Calculated properties

[r²SCAN] intermetallic HfPd₂Cu [P4/mmm], neutral Pd monovacancy (V_Pd), 32-atom cell: density of states within about 0.4 eV of the Fermi energy = 0.328 states/eV per atom
[r²SCAN] intermetallic Ti₇Co₆ [R-3m], (10-11) surface plane, 4.2 Å film (remark: doubtful): specific surface energy = 2.56 J/m2
[GGA-PBEsol] Ca₄AlGa₃As₄O₄ [Cm]: volume per atom = 18.5 A^3/atom
[HISS] hafnium niobium nitride (HfNb₄N₅) [I4/m], (100) surface plane, 3.5 Å film: electron work function = 3.48 eV
[r2SCAN+rVV10] NbW3Se5Te3 [Cm], neutral Te vacancy (site 3 of 3), 24-atom cell, from the pure elements: defect formation enthalpy ΔHf = 2.62 eV
[r²SCAN] intermetallic Sc₂ZrAl₆ [P6/mmm]: density of states within about 0.4 eV of the Fermi energy = 0.346 states/eV per atom
[SevenNet-0 (machine-learned potential)] lithium tin arsenide (LiSnAs) [R-3m]: C44 = 15.94 GPa, Poisson's ratio (Voigt–Reuss–Hill average) = 0.310
[PBEsol+D3(BJ)] SbP [R3m], 2D sheet, 1 layer: calculated direct gap Eg,dir = 2.092 eV
[PBEsol+SOC] Mn₂As₂O₇ [C2/m], (110) surface plane, 10.4 Å film (remark: not the ground state): net spin moment = 0.91 μB per atom
[GGA-PBEsol] calcium rhodium cobalt phosphide (CaRhCoP₂) [I-4m2]: C13 = 86.43 GPa, C33 = 236.5 GPa, C44 = 89.89 GPa, max. atomic spin moment ms = 0.440 Bohr magnetons, Poisson's ratio (Voigt–Reuss–Hill average) = 0.246, longitudinal sound speed in the polycrystalline material = 6.236 km/s
[r²SCAN] Au₂InSbO₄ [P2/m]: AuInO₂–AuSbO₂ mixing energy (R-3m endmembers as reference) = -17.50 meV per atom
[r²SCAN] intermetallic Pd₆ZnBi [P4/mmm]: cell parameter a = 4.008 angstrom, lattice constant c = 7.895 angstrom